DFT results

Task: estimate the GGA-PBEsol result for Y4PtIn3 in P4/mmm, #123 (remark: without LO-TO splitting).
Answer: highest zone-center phonon frequency 182 cm-1

Task: estimate the HSE result for the (010) facet of ordered Sn0.4Ge0.6Te in Cm, #8 (4.3 Å film).
Answer: calculated band gap 0.81 eV

Task: estimate the r²SCAN result for Zn substituting for Ag (next to 4 Ag and 8 Al) in Ag3Al5 in P-4m2 (1 in 12).
Answer: substitution energy 0.09 eV

Task: estimate the SevenNet-l3i5 (machine-learned potential) result for the (100) surface of Ag2SiSe3 in Cmc21 (6.0 Å film).
Answer: surface energy 0.07 J/m2

In the lab, PtSi (Pnma) shows a work function of 4.97 eV.
Task: estimate the AM05 result for the (101) surface of PtSi in I4/mcm (8.0 Å film).
Answer: work function 4.47 eV

Task: estimate the GGA-PBEsol result for an Au_Mg center in MgLaSn2 in I-42m, #121 (1 in 8).
Answer: density of states within about 0.4 eV of the Fermi level 0.359 states/eV per atom

Task: estimate the r²SCAN result for the (110) facet of Mn2RuSn in F-43m, #216 (8.6 Å film).
Answer: density of states within about 0.2 eV of the Fermi level 0.463 states/eV per atom, spin polarisation near the Fermi level 56.10 % and largest spin moment on one atom 3.841 μB

Q: What does r²SCAN give for a Pb_Mg center (site 1 of 5) in Mg12In3Bi in P4/mmm, #123 (1 in 24)?
A: The lattice constant a is 4.523 Å, the lattice constant c is 17.92 Å, the mean distance from the doped site to its 12 nearest neighbours is 3.189 Å and the change in volume per atom is 1.368 %.

Task: estimate the HSE result for a Si_P center (next to 4 In) in ordered In0.5Ga0.5P in P-4m2, #115 (1 in 12) (remark: doubtful: it includes the strain energy of another functional's geometry).
Answer: substitution energy 1.99 eV

Task: estimate the HISS result for the (11-20) facet of ordered CdS0.6Te0.4 in R3m, #160 (4.3 Å film).
Answer: electron affinity 3.27 eV

Task: estimate the r²SCAN result for InGaAl8As4Sb6 in Pm.
Answer: density 4.362 g/cm³, mean distance to the nearest neighbour 2.551 Å, lattice constant a 7.360 Å, lattice constant b 4.260 Å, lattice constant c 17.54 Å and β of the conventional cell 97.98 °

Q: What does HSE give for the (101) facet of Ta3B2 in P4/mbm, #127 (8.7 Å film)?
A: The calculated band gap is 0.00 eV.

Q: What does r²SCAN+SOC give for the (10-10) facet of Ca2Ag in P-62m, #189 (21.2 Å film)?
A: The work function is 2.70 eV.

Task: estimate the HSE result for Ba6Sr8Ni in R-3, #148 (remark: doubtful: it includes the strain energy of another functional's geometry).
Answer: formation energy 0.00 eV/atom

Task: estimate the DFT-LDA result for Na3PS4 in Pmn21, #31.
Answer: onset of strong absorption (10 per μm) 3.756 eV, reflectance at 589 nm 13.46 %, refractive index at 589 nm 2.159, extinction coefficient at 589 nm 0.000, refractive index at 193 nm 2.037 and extinction coefficient at 193 nm 0.917

Q: What does r²SCAN give for CsKNiCl5 in Imm2, #44?
A: The volume is 30.5 Å³/atom.